First-principles data

| Formula | Symmetry | Case | Functional | Remark | Highest-frequency Γ mode without LO–TO splitting [cm-1] |
|---|---|---|---|---|---|
| MgCu$_2$Ga | P4/mmm, No. 123 | - | HSE06 | without LO-TO splitting | 287 |
| V$_4$W | R$\bar{3}$m, No. 166 | - | r²SCAN | without LO-TO splitting | 266 |
| Ba$_2$Rh$_2$Zn | R$\bar{3}$m, No. 166 | -2.4% biaxial strain in the (0001) plane | HISS | without LO-TO splitting | 201 |
| InB$_3$Sb$_2$As$_2$ | Cm, No. 8 | - | PBEsol | doubtful: differences from other cells or methods may come from unequal k-meshes, smearings or other settings; without LO-TO splitting | 637 |